Simulation summary

Crystal  System  Method  Remark  Initial-state O 1s binding-energy shift (relative to its element's mean in the defect-free film) [eV]  Initial-state O 1s binding-energy shift (relative to the same atom without the defect) [eV]
a-InGaZnO4 (low density, 5.24 g/cc)  O atom (bonded to 2 In, 1 Ga and 1 Zn; 3.12 Å from the defect) at interstitial H (charge +1; as a hydroxyl; nearest metals Zn at 2.6 Å, Zn at 2.6 Å, In at 2.8 Å, In at 2.9 Å and Ga at 3.2 Å)  r²SCAN  not checked against measurements; a learned potential made the glass; without the cell's charged background, about 0.2 eV higher per unit of positive charge; with the core hole its sign may differ  -0.37  -0.04